Computed values

Q: What does r2SCAN give for Co$_5$PtNi$_2$ [#139]?
A: The calculated E$_{gap}$ is 0.00 eV.

Task: estimate the PBEsol+DMFT result for CrCo [#221].
Answer: calculated E$_{gap}$ 0.00 eV

Task: estimate the HSE06+D3 result for beta-krypton difluoride (under 2 GPa pressure).
Answer: calculated E$_{gap}$ 5.00 eV

Q: What does HSE12 give for TaTiN [#129]?
A: The calculated E$_{gap}$ is 0.00 eV.

Task: estimate the HSE06 result for CdSnSe [#160].
Answer: calculated E$_{gap}$ 0.00 eV

Task: estimate the LDA result for VCrP [P-62m] (on the lattice of TiCrP).
Answer: calculated E$_{gap}$ 0.00 eV

Task: estimate the HISS result for Mo$_4$Ru$_5$Ag [#12].
Answer: calculated E$_{gap}$ 0.00 eV

Task: estimate the rMS-RPBEl result for Rb$_3$AlF$_6$ [#87].
Answer: calculated E$_{gap}$ 7.27 eV

Experimentally, unstrained TiS2 (C6 (CdI2 type), P-3m1) has an optical gap of 0.7 eV (298 K, near-stoichiometric, slightly Ti-rich).
Task: estimate the sX-LDA result for 1T-titanium disulfide (-1% uniaxial strain parallel to [0001]).
Answer: calculated E$_{gap}$ 0.43 eV

Q: What does HSE06+D3(BJ) give for C6H5NO3 [P21/m] (at 1 GPa)?
A: The calculated E$_{gap}$ is 3.59 eV.

Q: What does rVV10 give for CAsF5N2OS2 [#14]?
A: The calculated E$_{gap}$ is 2.63 eV.

Q: What does HSE06 give for InAl$_5$P$_2$As$_4$ [#156]?
A: The calculated E$_{gap}$ is 1.38 eV.

Q: What does r2SCAN+SOC give for molysite (ferric chloride) [#148] (remark: not the ground state)?
A: The calculated E$_{gap}$ is 1.16 eV.

Task: estimate the HSEsol result for HgIn2O4 [Fd-3m].
Answer: calculated E$_{gap}$ 1.53 eV

Task: estimate the RS-DDH result for C6H7N3O3 [P21/c] (-0.8% biaxial strain in the (001) plane).
Answer: calculated E$_{gap}$ 5.76 eV

Q: What does HSE03 give for Ti2NbSiGe5 [C2]?
A: The calculated E$_{gap}$ is 0.00 eV.

Task: estimate the HSE06 result for Al$_6$NP$_3$As$_2$ [#6].
Answer: calculated E$_{gap}$ 0.79 eV

Q: What does HSE06 give for NpCo$_2$Ge$_2$ [#139]?
A: The calculated E$_{gap}$ is 0.00 eV.

Q: What does PBEsol give for Ba3SrSn2O8 [Amm2]?
A: The calculated E$_{gap}$ is 2.79 eV.

Task: estimate the MS0 result for Sc$_5$OsPd$_4$ [#123].
Answer: calculated E$_{gap}$ 0.00 eV

Task: estimate the r2SCAN result for Mg2CdSn3O6 [Cm] (+6.75% shear strain between [100] and [010]).
Answer: calculated E$_{gap}$ 1.91 eV

Task: estimate the sX-LDA result for AgCuHgGeS$_4$ [#82] (-3% uniaxial strain parallel to [100]).
Answer: calculated E$_{gap}$ 1.11 eV

Task: estimate the PBEsol result for MgY$_2$SnO$_6$ [#187] (in the MgSc$_2$SnO$_6$ lattice).
Answer: calculated E$_{gap}$ 0.96 eV

Q: What does TPSSh give for ordered Ba$_{0.5}$Sr$_{0.5}$Te [#123]?
A: The calculated E$_{gap}$ is 2.27 eV.